Computed values

TASK gives C8H8N2O2 [C2/c] (pressure: 3 GPa) (remark: doubtful) a directionally averaged hole effective mass (harmonic mean) of 2.965 m0.

r²SCAN+D3(BJ) gives TiS3 [P21/m] (+1.5% shear strain between [010] and [001]) a me* of 0.86 m0.

DFT-r2SCAN gives PbSe3Sn3Te [Amm2] a heat of formation of -0.43 eV/atom.

DFT (LDA) gives Fe3HfNiPt [Pmm2] (pressure: 2.5 GPa) a net magnetization of 1.15 Bohr magnetons per atom.